First-principles data

Formula, Symmetry, System, Method, Remark, Result
HfZrO4, P-1, "P on Zr's site, an ordered alloy", HSE, -, "shortest P–O bond length, q = +1 1.54 Å; distance of the P atom from the lattice site, charge +1 0.67 Å; shortest P–O bond length, q = -1 1.64 Å; distance of the P atom from the lattice site, charge -1 0.58 Å"
bixbyite indium oxide, -, P atom occupying an O lattice site (P_{O}), HSE, -, "shortest P–O bond length, q = +5 1.58 Å; distance of the P atom from the lattice site, charge +5 1.52 Å; shortest P–O bond length, q = +3 1.62 Å; distance of the P atom from the lattice site, charge +3 1.77 Å; shortest P–O bond length, q = +1 1.68 Å; distance of the P atom from the lattice site, charge +1 0.97 Å"
polar orthorhombic hafnium oxide, Pca2_1, "P atom occupying an O lattice site (P_{O}), on the 4a site with 3 Hf + 1 O neighbours at a mean 2.21 Å", DD-RSH-CAM, -, "shortest P–O bond length, q = +7 1.65 Å; distance of the P atom from the lattice site, charge +7 1.73 Å; shortest P–O bond length, q = +3 1.63 Å; distance of the P atom from the lattice site, charge +3 1.15 Å; shortest P–O bond length, q = +1 1.72 Å; distance of the P atom from the lattice site, charge +1 0.72 Å"
Cu2O, Pn-3m, interstitial P, DD-RSH-CAM, this charge state isn't settled, "shortest P–O bond length, q = +1 1.58 Å; shortest P–O bond length, q = 0 1.60 Å; shortest P–O bond length, q = -1 1.60 Å"
α-tin monoxide, P4/nmm, P atom occupying a Sn lattice site (P_{Sn}), r2SCAN+rVV10, -, "shortest P–O bond length, q = +1 1.63 Å; distance of the P atom from the lattice site, charge +1 0.61 Å"
α-quartz SiO2, P3221, interstitial P, DD-RSH-CAM, this charge state isn't settled, "shortest P–O bond length, q = +3 1.50 Å; shortest P–O bond length, q = +2 1.55 Å; shortest P–O bond length, q = +1 1.56 Å; shortest P–O bond length, q = 0 1.62 Å; shortest P–O bond length, q = -1 1.62 Å; shortest P–Si bond length, q = -3 2.29 Å"
α-Al2O3, R-3c, P on Al's site, HSE, -, "shortest P–O bond length, q = +2 1.68 Å; distance of the P atom from the lattice site, charge +2 0.11 Å; shortest P–O bond length, q = 0 1.71 Å; distance of the P atom from the lattice site, charge 0 0.27 Å; shortest P–O bond length, q = -1 1.88 Å; distance of the P atom from the lattice site, charge -1 0.63 Å"
anatase TiO2, I41/amd, P on Ti's site, r²SCAN, -, "shortest P–O bond length, q = +1 1.70 Å; distance of the P atom from the lattice site, charge +1 0.00 Å"